DFT results

Q: What does r²SCAN+rVV10 give for orthorhombic mercury(II) oxide (remark: doubtful)?
A: The hole mass (harmonic mean over directions) is 1.218 m_e.

Q: What does r²SCAN-L give for AlO4W (space group C2/m, no. 12) ((100)-plane biaxial strain: +3%) (remark: doubtful)?
A: The hole mass (harmonic mean over directions) is 4.911 m_e.

Task: estimate the LAK result for ordered Ga0.4Al0.6As0.8Sb0.2 (space group Imm2, no. 44).
Answer: hole mass (harmonic mean over directions) 0.221 m_e

Q: What does LDA give for CsO3RbSn2 (space group R-3m, no. 166) (+2.4% shear deformation between [1-100] and [0001])?
A: The hole mass (harmonic mean over directions) is 0.166 m_e, the energy relative to the unstrained cell is 0.717 meV/atom and the shear stress is 0.418 GPa.